Simulation summary

GAM run on Sc2AlN3 [I4/mmm], uniaxial strain ∥ [001]: +1.5% finished: frequency of the lowest Γ-point optical mode (negative values denote imaginary frequencies) = -44.82 cm^-1
r2SCAN run on La4S2TeSeH4 [C2/m], -0.75% biaxial strain in the (010) plane finished: frequency of the lowest Γ-point optical mode (negative values denote imaginary frequencies) = 83.50 cm^-1, direction-averaged optical dielectric constant = 7.368, directionally averaged long-wavelength refractive index = 2.714
PET-MAD-S 1.6 (machine-learned potential) run on B19 MoRh [Pmma], +4.5% shear strain between [100] and [001] finished: frequency of the lowest Γ-point optical mode (negative values denote imaginary frequencies) = 122.9 cm^-1
HSE06 run on Ir6SiGe [I-42m] finished: frequency of the lowest Γ-point optical mode (negative values denote imaginary frequencies) = 68.78 cm^-1